Calculated properties

Q: What does r2SCAN meta-GGA give for marcasite-type FeP2 (space group Pnnm, #58)?
A: The D_calc is 5.19 g cm⁻³, the ΔE vs. competing phases is -37 meV per atom and the cohesive energy is 4.25 eV per atom.
Measurements on it find a density of 5.07 g/cm³ (X-ray).

Q: What does r2SCAN+U give for pyr-FeF3?
A: The D_calc is 2.69 g cm⁻³ and the ΔE vs. competing phases is 31 meV per atom.
When FeF3 (R-3c) is measured, the density is 3.52 g/cm³ (293 K).

Task: estimate the r2SCAN meta-GGA result for Mg3B5C (space group Amm2, #38).
Answer: D_calc 2.82 g cm⁻³, ΔE vs. competing phases 26 meV per atom, cohesive energy 5.01 eV per atom and DOS at EF 0.14 per eV per atom

Q: What does r2SCAN+rVV10 give for CuCd2InS4 (space group I-4, #82)?
A: The D_calc is 4.82 g cm⁻³, the ΔE vs. competing phases is 6 meV per atom and the cohesive energy is 3.42 eV per atom.

Task: estimate the DFT (PBEsol) result for Ni3B (space group R-3c).
Answer: D_calc 7.98 g cm⁻³, ΔE vs. competing phases 190 meV per atom and DOS at EF 0.40 per eV per atom
As measured, Ni3B (Pnma) has a density of 8.17 g/cm³ (298 K).

Task: estimate the r2SCAN meta-GGA result for VOs3BeB7 (space group P63mc, #186).
Answer: D_calc 10.85 g cm⁻³, ΔE vs. competing phases 97 meV per atom, cohesive energy 6.61 eV per atom and DOS at EF 0.25 per eV per atom

Task: estimate the r2SCAN+rVV10 result for Sc2Te2Se (space group R-3m, #166).
Answer: D_calc 5.13 g cm⁻³, ΔE vs. competing phases 72 meV per atom and cohesive energy 4.78 eV per atom

Task: estimate the r2SCAN meta-GGA result for CdIn (space group Cmcm).
Answer: D_calc 7.83 g cm⁻³, cohesive energy 1.73 eV per atom and DOS at EF 0.37 per eV per atom

Task: estimate the r2SCAN meta-GGA result for Li14Mg4Cd2ZnSi7Te28 (space group Cm, #8).
Answer: D_calc 4.14 g cm⁻³, ΔE vs. competing phases 7 meV per atom and cohesive energy 3.00 eV per atom

Q: What does r2SCAN+rVV10 give for Ag3Ge2Si3P6 (space group I-43m, #217)?
A: The D_calc is 4.66 g cm⁻³, the ΔE vs. competing phases is -38 meV per atom and the cohesive energy is 3.96 eV per atom.

Q: What does r2SCAN+rVV10 give for Cu2HfSe3 (space group C2/m)?
A: The D_calc is 7.35 g cm⁻³, the ΔE vs. competing phases is -1 meV per atom and the cohesive energy is 4.69 eV per atom.

Q: What does r2SCAN meta-GGA give for ZnGeTeO6 (space group P312)?
A: The D_calc is 6.19 g cm⁻³, the ΔE vs. competing phases is 9 meV per atom and the cohesive energy is 4.17 eV per atom.

Task: estimate the r2SCAN+rVV10 result for LiMg7HgAu3Al4O16 (space group P2/m, #10) (no spin).
Answer: D_calc 6.80 g cm⁻³ and cohesive energy 5.24 eV per atom

Q: What does r2SCAN meta-GGA give for CoRhP (space group F-43m, #216)?
A: The D_calc is 8.47 g cm⁻³, the ΔE vs. competing phases is 54 meV per atom, the cohesive energy is 5.11 eV per atom and the DOS at EF is 0.39 per eV per atom.

Task: estimate the r2SCAN+rVV10 result for CO2 (space group R-3m, #166).
Answer: D_calc 1.80 g cm⁻³, ΔE vs. competing phases 14 meV per atom and cohesive energy 5.84 eV per atom
Experiment gives CO2 (solid, Pa-3) a density of 1.56 g/cm³ (solid).

Q: What does DFT (PBEsol) give for Nd2TiO5 (space group P21/c, #14)?
A: The D_calc is 5.84 g cm⁻³ and the ΔE vs. competing phases is 47 meV per atom.

Q: What does r2SCAN+U give for AgCu4Ta3O12 (space group P-1, #2)?
A: The D_calc is 8.40 g cm⁻³ and the ΔE vs. competing phases is 55 meV per atom.

Task: estimate the optB86b-vdW result for RuB2 (space group R-3m).
Answer: D_calc 7.60 g cm⁻³ and DOS at EF 0.537 per eV per atom
As measured, RuB2 (Pmmn) has a density of 7.567 g/cm³ (X-ray).

Q: What does r2SCAN meta-GGA give for Mg5Sn3(CN2)2N6 (space group R-3m)?
A: The D_calc is 4.86 g cm⁻³, the ΔE vs. competing phases is 44 meV per atom and the cohesive energy is 4.63 eV per atom.

Q: What does r2SCAN meta-GGA give for Pd2Ga2Al (space group P-3m1, #164)?
A: The D_calc is 7.86 g cm⁻³, the ΔE vs. competing phases is 11 meV per atom, the cohesive energy is 4.13 eV per atom and the DOS at EF is 0.23 per eV per atom.

Task: estimate the r2SCAN+U result for HfV2O6 (space group C2/m, #12).
Answer: D_calc 5.10 g cm⁻³ and ΔE vs. competing phases 57 meV per atom

Task: estimate the r2SCAN meta-GGA result for TiSi2O3N2 (space group Cmcm, #63).
Answer: D_calc 3.79 g cm⁻³, ΔE vs. competing phases 281 meV per atom and cohesive energy 6.13 eV per atom

Task: estimate the r2SCAN meta-GGA result for Cu15O8 (space group R-3m).
Answer: D_calc 6.14 g cm⁻³, ΔE vs. competing phases 51 meV per atom, cohesive energy 4.01 eV per atom and DOS at EF 0.43 per eV per atom

Q: What does r2SCAN meta-GGA give for Pd3PtI4Br4 (space group P21, #4)?
A: The D_calc is 5.77 g cm⁻³, the ΔE vs. competing phases is 20 meV per atom and the cohesive energy is 2.69 eV per atom.